DFT results

PET-OMat-S (machine-learned potential) gives a (100)-oriented CuAl2-type FeGe$_2$ surface (8.7-Å-thick slab) a surface formation energy of 1.17 J/m2.
EAM (force field) gives a (010)-oriented Co$_5$FeZr$_6$ surface (Cmmm) (13.3-Å-thick slab) a surface formation energy of 2.01 J/m2.
hybrid DFT (HSE06) predicts that a (11-20)-oriented Co$_6$NiPd surface (P3m1) (5.0-Å-thick slab) (remark: doubtful: it includes the strain energy of another functional's geometry) has a surface formation energy of 1.49 J/m2.
DFT (r2SCAN) predicts that a (010)-oriented CdHgMgS$_3$ surface (Imm2) (6.2-Å-thick slab) has a surface formation energy of 0.49 J/m2.
HISS+SOC predicts that the (010) surface of PbSn2Te3 (Immm) (9.5 Å film) (remark: doubtful: it includes the strain energy of another functional's geometry) has a surface formation energy of 0.23 J/m2.
DFT (r2SCAN) gives a (100)-oriented B$_2$CLu surface (Pbam) (13.3-Å-thick slab) a surface formation energy of 2.75 J/m2.
SevenNet-0 (machine-learned potential) gives a (100)-oriented CrMoNb$_6$ surface (I4/mmm) (6.8-Å-thick slab) a surface formation energy of 2.44 J/m2.
MEAM (force field) gives a (100)-oriented CoFeMnNi surface (I-4m2) (6.9-Å-thick slab) a surface formation energy of 1.99 J/m2.
hybrid DFT (HSE06) predicts that a (11-20)-oriented AsCdSbSn surface (R3m) (4.4-Å-thick slab) (remark: doubtful: it includes the strain energy of another functional's geometry) has a surface formation energy of 0.37 J/m2.
DFT (PBEsol) gives a (100)-oriented AlPt$_5$ surface (C2/m) (17.2-Å-thick slab) a surface formation energy of 1.90 J/m2.
r²SCAN+SOC gives a (11-20)-oriented CNTa$_2$ surface (P-6m2) (4.5-Å-thick slab) (remark: doubtful: it includes the strain energy of another functional's geometry) a surface formation energy of 3.11 J/m2.
MACE-MPA-0 (machine-learned potential) predicts that the (100) surface of Ca3Ir2B (C2/c) (9.0 Å film) has a surface formation energy of 0.91 J/m2.